Calculated properties

5-cation-layer rutile (P42/mnm) TiO$_{2}$(101) slab in vacuum, no adsorbates | HSE06 on r2SCAN+rVV10 geometries (remark: not checked against measurements; the k-mesh can miss a band edge) | EA (bulk band edge, mean of both faces): 4.12 eV